First-principles data

La2Rh in No. 58 / GGA-PBEsol / room-temperature resistivity 78.8 μΩ cm
LaBiAl2O6 in Imm2, +3% uniaxial strain along [100], other dimensions held / HSE / calculated lowest direct bandgap 5.095 eV / strain energy per atom 10.06 meV/atom / uniaxial stress (tension positive) 9.524 GPa
Ag2HgGeS3Te in No. 8, +1.5% biaxial strain in the (001) plane / SevenNet-0 (machine-learned potential) / strain energy per atom 0.992 meV/atom / average in-plane stress (tensile positive) 0.409 GPa
Cu2SiS2Te in Imm2, at 4 GPa / GGA-PBEsol (remark: without LO-TO splitting) / maximum zone-center phonon frequency (no LO-TO splitting) 536 1/cm
ordered Ta0.5Nb0.5BiO5 in No. 38 / GGA-PBEsol (remark: doubtful) / direction-averaged hole mass mh (harmonic mean) 2.865 mₑ
ordered W0.5Mo0.5C in No. 25 / HISS / calculated band gap 0.00 eV; vs expt.: W0.5Mo0.5C (hexagonal, P-6m2): band gap 0 eV (a metal, no gap)
chalcopyrite ZnSnN2 in No. 122, -1% biaxial strain in the (001) plane / HSE (remark: without LO-TO splitting) / maximum zone-center phonon frequency (no LO-TO splitting) 695 1/cm
CsSnGaF6 in No. 1 / CAM-B3LYP (remark: doubtful: this method may have relaxed the cell to another structure than the given one; without LO-TO splitting) / maximum zone-center phonon frequency (no LO-TO splitting) 573 1/cm
MnCuZn6 in P4/mmm, +2% biaxial strain in the (001) plane / r²SCAN / cell length a 4.040 Å / lattice parameter c 6.711 Å / crystallographic density Dx 7.743 g/cm³ / avg. NN distance rNN 2.610 Å / shortest center-to-vertex distance in the Zn coordination polyhedron 2.593 Å / longest Zn bond length in the first coordination shell 2.857 Å
ordered Sc2In0.5Ga0.5N in No. 187 / GGA-PBEsol / cell length a 3.213 Å / lattice parameter c 14.37 Å / crystallographic density Dx 5.072 g/cm³ / avg. NN distance rNN 2.412 Å
Sr4SnP in No. 123 / GGA-PBEsol / average volume per atom 35.8 Å^3/atom
Co2Ni4In2BC in No. 139 / optB86b-vdW / net magnetization 0.13 μB/atom